First-principles data

PET-MAD-S 1.6 (machine-learned potential) gives cubic PdHgIn4 in Fd-3m a G_Hill of 17.30 GPa, a Hill Young's modulus EH of 47.28 GPa, a maximum phonon frequency at Γ (simulation cell) of 164.9 cm^-1, a relative energy E_rel (reference: P4/mmm ordering) of 3.573 meV per atom, a νH of 0.366 and a polycrystalline longitudinal elastic wave velocity vl of 3.048 km/s.
DFT (PBEsol) gives cubic MnAu2Sn in Fm-3m (ε_[111] = -1.5%, uniaxial) an a-axis length of 6.587 angstrom, a ρ of 13.20 g/cm³, an average nearest-neighbor distance of 2.807 angstrom, a minimum distance from Mn to its nearest neighbors of 2.801 angstrom, a longest Mn–X distance (X = first-shell neighbor) of 2.869 angstrom and a mean transverse normal strain of 0.546 %.
PET-OMAD-S (machine-learned potential) predicts that hexagonal CaCuAs in P-6m2 has a stiffness matrix element C44 of 27.29 GPa, a νH of 0.250, a polycrystalline longitudinal elastic wave velocity vl of 4.856 km/s, a transverse sound velocity vt of the polycrystalline aggregate of 2.804 km/s and an elastic Debye temperature θD of 343.2 K.
HSE06 hybrid DFT gives NiAs-type MgTe in P63/mmc (under uniaxial strain of +2% in the [11-20] direction, other dimensions fixed) a CBM effective mass of 0.27 m_0.
PET-OMat-S (machine-learned potential) gives tetragonal RhPd in I41/amd an average volume per atom of 14.6 Å³/atom.
DFT (PBEsol) predicts that trigonal CsRbPtC2 in P3m1 (remark: doubtful) has a hole effective mass (harmonic mean over directions) of 0.346 m_0.
rMS-RPBEl predicts that tetragonal Pd2CuAl in P4/mmm (fixed Pd2CuIn cell) has a density of states N(E) averaged over approximately EF ± 0.2 eV of 0.216 states/eV per atom and a Fermi-surface average of vF of 5.622 10⁵ m/s.
PBEsol+DMFT gives cubic Co3Ge in Fm-3m a calculated Eg of 0.00 eV.
DFT (PBEsol) predicts that orthorhombic TaWCo6 in Pmm2 has an a-axis length of 4.055 angstrom, a length of lattice vector b of 5.082 angstrom, a lattice parameter c of 4.439 angstrom, a ρ of 13.04 g/cm³, an average nearest-neighbor distance of 2.478 angstrom and a minimum distance from W to its nearest neighbors of 2.517 angstrom.
HSE06 hybrid DFT predicts that monoclinic Pb4SSeTe2 in P2/m has a calculated Eg of 0.97 eV.
r2SCAN meta-GGA gives monoclinic TiNiAl6 in C2/m (under an applied pressure of 2.5 GPa) an average volume per atom of 14.5 Å³/atom.
optB86b-vdW gives cubic MnRuZnGa in F-43m (noncollinear tetrahedral spin configuration) a density of states N(E) averaged over approximately EF ± 0.4 eV of 0.779 states/eV per atom, a max. atomic spin moment ms of 2.803 μB and an energy difference ΔE with respect to the FM-initialised solution of 199.6 meV per Mn atom.
rev-vdW-DF2 predicts that NbSn4S8Se2 in P3m1 has a density of states N(E) averaged over approximately EF ± 0.4 eV of 0.180 states/eV per atom.
PET-OMat-S (machine-learned potential) gives cubic Ca6Cd2N in Fm-3m a lowest Γ-point phonon frequency excluding acoustic modes (imaginary reported as negative) of -34.00 cm^-1.
MS0 gives tetragonal Mn2Pd12BiSb in I4/mmm (nonmagnetic calculation) (remark: doubtful: it includes the strain energy of another functional's geometry) an energy relative to the FM-initialized state of 2546 meV per Mn atom.
HSE06 hybrid DFT predicts that cubic NpAl3 in Pm-3m (remark: not the ground state) has a density of states N(E) averaged over approximately EF ± 0.2 eV of 0.701 states/eV per atom, a spin polarization near EF of 61.93 % and a max. atomic spin moment ms of 3.248 μB. In experiments on it, the ordered moment is 1.2 μB (AuCu3 type, for Np, neutron diffraction or Mössbauer).
r2SCAN meta-GGA predicts that rhombohedral Ag3AsO3 in R3c (+1.5% equibiaxial strain in (0001)) has an ε⊥ (normal to the (0001) plane) of -1.621 %.
DFT (PBEsol) predicts that Fe2ZrSn2 in I4/mmm has a spin polarization near EF of -45.22 % and a max. atomic spin moment ms of 2.420 μB.
DFT (PBEsol) gives Cs4RbAuO2S in P4/mmm an average volume per atom of 34.7 Å³/atom.
rev-vdW-DF2 predicts that La2CAt2 in P-3m1 has a heat of formation of -0.92 eV per atom.
r2SCAN meta-GGA gives monoclinic Mo16AgAu in C2/m (ε_[100] = -0.8%, uniaxial) an average volume per atom of 15.9 Å³/atom.
optB88-vdW predicts that tetragonal Zn4O3S in I-42m (ε_[110] = +1.6%, uniaxial) has a CBM effective mass of 0.15 m_0.
r2SCAN meta-GGA predicts that tetragonal V3Cr2 in I4/mmm has a density of states N(E) averaged over approximately EF ± 0.2 eV of 1.163 states/eV per atom.
DFT (PBEsol) predicts that rhombohedral FeCl2F6 in R-3 (under an applied pressure of 3 GPa) has a net magnetic moment μ of 0.22 Bohr magnetons per atom.
PET-OMAD-S (machine-learned potential) predicts that orthorhombic Mg3ZnSe2Te2 in Pmm2 (remark: without LO-TO splitting) has an ω_max(Γ) of 284 cm^-1.
DFT (PBEsol) gives Ir2NiCu5 in C2/m a ρ of 12.90 g/cm³, an average nearest-neighbor distance of 2.508 angstrom, an a-axis length of 5.297 angstrom, a length of lattice vector b of 8.635 angstrom, a lattice parameter c of 5.016 angstrom and a lattice parameter β (conventional cell) of 121.4 °.
rVV10 predicts that C20H28O4 in P-1 (remark: doubtful: the cell isn't fully relaxed) has a CBM effective mass of 1.15 m_0.
DFT (PBEsol) predicts that monoclinic CePd2Al3In5 in Cm (-3% equibiaxial strain in (100)) has an average volume per atom of 20.1 Å³/atom.
PET-OMat-S (machine-learned potential) gives monoclinic ordered PbS0.5Te0.5 in C2/m an average volume per atom of 31.0 Å³/atom.
DFT (PBEsol) predicts that tetragonal InScB2N4 in I-42m (fixed InGaB2N4 cell) has a calculated minimum direct band gap of 2.258 eV.
PET-OMat-S (machine-learned potential) gives La2Co2CSi2 in C2/m an average volume per atom of 17.7 Å³/atom.
rev-vdW-DF2 gives Sr2CaBr6 in C2/m a calculated Eg of 4.10 eV.